Calculated properties

r²SCAN run on La3Cu2Ga4 in Cm finished: states at the Fermi level per eV per atom of its element (La 5d) = 0.64, states at the Fermi level per eV per atom of its element (La 4f) = 0.078, states at the Fermi level per eV per atom of its element (Cu 3d) = 0.096, states at the Fermi level per eV per atom of its element (Ga 4s) = 0.022, states at the Fermi level per eV per atom of its element (Ga 4p) = 0.35
r²SCAN run on Fe2PtCu in I4/mmm finished: absorption of a small sphere in water (400 to 700 nm) = 17 μm²/μm³, absorption of a small sphere in water (700 to 1350 nm) = 4.6 μm²/μm³
r2SCAN+rVV10 run on AgBiNiTe3 in Pnma finished: states at the Fermi level per eV per atom of its element (Ag 4d) = 0.057, states at the Fermi level per eV per atom of its element (Bi 6s) = 0.005, states at the Fermi level per eV per atom of its element (Bi 6p) = 0.27, states at the Fermi level per eV per atom of its element (Ni 3d) = 0.21, states at the Fermi level per eV per atom of its element (Te 5s) = 0.016, states at the Fermi level per eV per atom of its element (Te 5p) = 0.21
HSE run on AuSbTe in P3m1 finished: calculated band gap = 0.00 eV